Pb₂Be₂S₃Se (space group R3m, no. 160) was studied in DFT-PBEsol, where its energy of formation equals -0.48 eV per atom.

platinum germanide (Pt₈Ge) (space group I4/mmm, no. 139) was studied in DFT-PBEsol, where its energy of formation equals -0.11 eV per atom.